the step Mo((CH₃)₃CN)2(N(CH₃)₂)2* ⟶ Mo((CH₃)₃CN)2(N(CH₃)₂)* + N(CH₃)₂* over Mo(321) bearing 9.0 × 10¹⁴ NH cm⁻² (cell cross-section 1.67 nm^2) was studied in harmonic transition-state theory on r2SCAN+rVV10//rev-vdW-DF2 (remark: the same calculation in rev-vdW-DF2 missed its lab check on clean surfaces' barriers; the layer rearranges into a higher form than its reference, and a lower one may exist; the search may have missed a lower arrangement of the layer; any barrier to entering the layer is left out; may be too fast, as any rise to the separated fragments isn't counted), where its log10 of the reactive sticking coefficient at 300 °C, neglecting site blocking by the layer equals 0.0.